Computed values

compound, symmetry, case, method, remark, result
Ti₅VGa₆, Immm, "(0 0 1)-oriented surface, thickness t = 11.7 Å", r2SCAN+D3(BJ)-ATM, -, density of states within about 0.2 eV of the Fermi energy 0.679 states/eV per atom
Ga₃BN₂P₂, P3m1, "(112̄0)-oriented surface, thickness t = 8.3 Å", MGGAC, -, electron affinity χ 4.0 eV
SnCd₄SeTe₄, Fmmm, -, PBEsol, -, unit cell dimension a 5.965 angstrom; cell parameter along the b axis 5.980 angstrom; c lattice constant 30.03 angstrom; crystal density 7.178 g/cm³; mean distance to the closest neighbouring atom 2.957 angstrom; mean separation ⟨d⟩ between tin and its 6 closest neighbors 3.002 angstrom
IrNiO₄, I4₁md, -, HSE06, -, density of states within about 0.4 eV of the Fermi energy 0.189 states/eV per atom; spin polarisation near the Fermi level 45.09 %; highest spin magnetic moment among all atomic sites 1.213 μ_B
MoRu₂Ni₂, I4mm, "(1 1 0)-oriented surface, thickness t = 7.4 Å", r2SCAN, -, surface energy per unit area 2.7 J m⁻²
Ti3NbZn8, P3m1, "Ni substituting for Zn (site 1 of 4), 1 in 24", PBEsol, -, ΔE_sub -0.2 eV
CaScPt₂Al, I4̄m2, "neutral H interstitial defect, cell size N_atoms = 25", r2SCAN, -, density of states within about 0.4 eV of the Fermi energy 0.505 states/eV per atom
Cs₂TlAs, Amm2, "(0 1 0)-oriented surface, thickness t = 11.2 Å", PBEsol, -, electron affinity χ 1.8 eV
La3NOS2, C2/m, -, vdW-DF, doubtful: it includes the strain energy of another functional's geometry, ΔH_f -2.6 eV per atom
NaCuZrTe₃, Pnma, "(1 0 0)-oriented surface, thickness t = 14.7 Å", r2SCAN+D3(BJ), doubtful: the gap is so narrow that the bands may be crossed or inverted, calculated lowest direct bandgap 0.089 eV
SiO2, C2/m, "Ag substituting for Si (site 2 of 3), 1 in 12", r2SCAN, -, net spin magnetization integrated over the cell 1 μ_B; highest spin magnetic moment among all atomic sites 0.322 μ_B
Nb₄W₅, I4/mmm, "(1 0 0)-oriented surface, thickness t = 9.6 Å", r2SCAN+D3(BJ)-ATM, -, WF 3.9 eV